According to DFT-PBEsol, ordered InGa0.5Al0.5O3 (P-6m2, hexagonal) (at 10 GPa) has a minimum optical phonon frequency ω_min at the Γ point (imaginary modes negative) of 89.63 cm-1 and a κL along the c axis at 300 K of 27.23 W/m-K.
According to PET-OMat-S (machine-learned potential), MgZrCo4 (F-43m) has a minimum optical phonon frequency ω_min at the Γ point (imaginary modes negative) of 146.7 cm-1.
At the DFT-r2SCAN level, ZnS (P3m1) (+2.4% biaxial strain in the (0001) plane) shows a minimum optical phonon frequency ω_min at the Γ point (imaginary modes negative) of 34.41 cm-1, a mean clamped-ion dielectric constant of 5.412, a long-wavelength index of refraction (isotropic average) of 2.326 and an optical anisotropy Δn (ne − no) of -0.024. Experiment gives unstrained ZnS (F-43m) a refractive index of 2.26 (infrared ATR crystal). Experiment gives unstrained ZnS (phase not stated) an electronic permittivity of 5.07 (square of refractive index, labelled sodium D line). Experiment gives unstrained ZnS (wurtzite, P63mc) a size of the birefringence of 0.004 (single crystal, at 1400 nm).
According to DFT-PBEsol, La2Ge2Se (R-3m, rhombohedral) (+2.25% shear strain between [0001] and [11-20]) has a minimum optical phonon frequency ω_min at the Γ point (imaginary modes negative) of 91.93 cm-1.
At the DFT-HSE06 level, MgLiVO4 (Cmcm) (at 5 GPa) shows a minimum optical phonon frequency ω_min at the Γ point (imaginary modes negative) of 115.7 cm-1.
At the DFT (LDA) level, As2SSe2 (R-3m, rhombohedral) shows a minimum optical phonon frequency ω_min at the Γ point (imaginary modes negative) of 65.95 cm-1.
According to DFT-PBEsol, CaP (calcium phosphide) (P-62m, hexagonal) has a minimum optical phonon frequency ω_min at the Γ point (imaginary modes negative) of 149.5 cm-1, a directionally averaged lattice thermal conductivity κL at 300 K of 7.808 W/m-K, a lattice thermal conductivity perpendicular to the c axis at 300 K of 7.781 W/m-K, a κL along the c axis at 300 K of 7.860 W/m-K and an orientation-averaged phonon thermal conductivity at 300 K for isotopically pure material of 7.933 W/m-K.
At the rev-vdW-DF2 level, AuSbS2 (Pm) shows a minimum optical phonon frequency ω_min at the Γ point (imaginary modes negative) of 50.78 cm-1.
At the DFT-PBEsol level, Eu2BiSb2 (europium bismuth antimonide) (Immm, orthorhombic) shows a minimum optical phonon frequency ω_min at the Γ point (imaginary modes negative) of 44.46 cm-1.
At the DFT-r2SCAN level, ordered Cd0.5Hg0.25Mg0.25Te (Pmm2, orthorhombic) shows a minimum optical phonon frequency ω_min at the Γ point (imaginary modes negative) of 23.61 cm-1.
According to DFT-PBEsol, Y2HfNbSi2 (P-4m2) has a minimum optical phonon frequency ω_min at the Γ point (imaginary modes negative) of 121.7 cm-1, a phonon-limited basal-plane resistivity at 300 K of 49.16 μΩ cm, a ρc (phonon-limited, 300 K) of 100.7 μΩ cm, an electron-phonon interaction constant lambda of 0.307 and a mean free path le of conduction electrons at 300 K of 4.040 nm.
At the DFT-r2SCAN level, ordered Hf0.5Zr0.25Ti0.25O2 (Cmm2, orthorhombic) (+2.4% biaxial strain in the (001) plane, other dimensions held) shows a minimum optical phonon frequency ω_min at the Γ point (imaginary modes negative) of -46.18 cm-1, a mean clamped-ion dielectric constant of 5.008 and a long-wavelength index of refraction (isotropic average) of 2.238.